Simulation summary

Lu2BiSbO6 (space group R3) was studied in DFT-r2SCAN (remark: doubtful: two programs disagree under PBEsol), where its εs equals 9.7.
HfCuSn (space group P4/nmm) was studied in DFT-r2SCAN, where its phonon-limited in-plane resistivity ρab at 300 K equals 21.71 uOhm cm, its phonon contribution to the c-axis resistivity at 300 K equals 31.12 uOhm cm, its electron-phonon coupling constant λ equals 0.431 and its electron mean free path (EMFP) at 300 K equals 7.150 nm.
Within WC, In2TeS5 (space group P1) is found to have a mean atomic volume of 27.5 Å3/atom.
Within r²SCAN-L, HfRh2Pd (space group P4/mmm) is found to have a formation energy from the elements of -0.73 eV/atom.